| compound | symmetry | case | measured | method | remark | surface energy [J/m²] |
|---|---|---|---|---|---|---|
| (001) orthorhombic CoWP surface | Pnma | slab thickness = 13.4 Å | - | revPBE | doubtful: it includes the strain energy of another functional's geometry | 2.39 |
| Mg3Lu | Pm-3m | (111) surface, 13.0 Å film | - | LDA | - | 0.98 |
| AgP2 | P21/c | (001) surface, 3.6 Å film | - | PET-OMAD-S (machine-learned potential) | - | 0.82 |
| K2PtC2 | P-3m1 | (11-20) surface, 10.2 Å film | - | PBEsol | - | 0.36 |
| monoclinic calcium bromide chloride (CaBrCl) | P2/m | (110) face, slab thickness = 14.2 Å | - | PET-OMAD-S+D3(BJ) (machine-learned potential) | - | 0.42 |
| (100) orthorhombic CdZnTe2 surface | Pmn21 | slab thickness = 9.0 Å | - | PBE | - | 0.16 |
| (010) orthorhombic iron diselenide surface | - | slab thickness = 11.6 Å | - | r2SCAN | doubtful | 1.11 |
| Rb2PtI6 | Fm-3m | (111) surface, 6.4 Å film | - | r2SCAN | - | 0.07 |
| (11-20) trigonal In2GaN2As surface | P3m1 | slab thickness = 3.6 Å | - | PBE+D3(BJ) | doubtful: it includes the strain energy of another functional's geometry | 0.66 |
| (100) monoclinic W2Mo3 surface | C2/m | slab thickness = 10.5 Å | - | PET-OMat-S (machine-learned potential) | - | 3.19 |
| (0001) α-quartz germania surface | - | slab thickness = 9.5 Å | - | MACE-MPA-0 (machine-learned potential) | - | 0.49 |
| (100) epsilon-Au3In surface | - | slab thickness = 7.0 Å | - | PET-OMAD-S (machine-learned potential) | - | 0.80 |
| (110) β-cristobalite silica surface | I-42d | slab thickness = 7.1 Å | SiO2 (phase not stated): mean surface energy = 0.287 J/m² | PBE+D4 | - | 2.08 |
| (101) tetragonal SrCo2As2 surface | I4/mmm | slab thickness = 7.5 Å | - | PBE | - | 0.83 |
| (110) tetragonal Mn2CoNi surface | P4/mmm | slab thickness = 4.0 Å | - | MEAM (force field) | - | 1.29 |
| (100) orthorhombic Sc3RuC4 surface | Immm | slab thickness = 4.9 Å | - | PET-OMat-S (machine-learned potential) | - | 1.61 |
| Ru2GeSi | Pmn21 | (100) surface, 8.9 Å film | - | PBE | doubtful: it includes the strain energy of another functional's geometry | 1.84 |
| (0001) hexagonal close-packed zinc surface | - | slab thickness = 4.9 Å | surface energy = 0.575 J/m² (hcp, single crystal, (0001) face, cleavage) | PBE | - | 0.38 |
| cubic gold (Au) | Im-3m | (110) face, slab thickness = 9.2 Å | Au (Fm-3m): mean surface energy = 1.4 J/m² (solid-vapor) | EAM (force field) | - | 1.21 |
| (101) ThCr2Si2-type SrCo2P2 surface | I4/mmm | slab thickness = 10.6 Å | - | PET-OMat-S (machine-learned potential) | - | 1.05 |
| (010) monoclinic CuTe2Br surface | P21/c | slab thickness = 9.6 Å | - | MACE-MPA-0 (machine-learned potential) | - | 0.20 |
| (110) cubic Li3In surface | Fm-3m | slab thickness = 9.4 Å | - | SevenNet-l3i5 (machine-learned potential) | - | 0.48 |
| rock-salt ZrN | Fm-3m | (110) surface, 4.8 Å film | - | SevenNet-l3i5 (machine-learned potential) | - | 2.45 |
| Mn2CoPd | P4/mmm | (110) surface, 8.3 Å film | - | PET-OMat-S (machine-learned potential) | - | 1.81 |
| InGaO3 | R-3 | (0001) surface, 14.0 Å film | - | LDA | - | 1.40 |
| (100) monoclinic Sc5InN6 surface | C2/m | slab thickness = 6.8 Å | - | LDA | - | 1.62 |
| (111) cubic Zr3Al surface | Pm-3m | slab thickness = 7.6 Å | - | EAM (force field) | - | 1.19 |
| (110) tetragonal BaSrBiCl surface | P4/mmm | slab thickness = 6.6 Å | - | PET-OMat-S (machine-learned potential) | - | 0.18 |
| (11-20) ilmenite cadmium metastannate surface | - | slab thickness = 8.2 Å | - | r2SCAN+D3(BJ) | doubtful: it includes the strain energy of another functional's geometry | 1.48 |
| (11-20) trigonal CSi3 surface | P3m1 | slab thickness = 6.8 Å | - | PBE | doubtful: it includes the strain energy of another functional's geometry | 0.62 |
| (010) monoclinic PdSeS surface | P21/c | slab thickness = 11.5 Å | - | PBEsol | - | 0.65 |
| (100) Cu3Ti-type Cu3Sn surface | - | slab thickness = 6.4 Å | - | PET-OMAD-S (machine-learned potential) | - | 1.02 |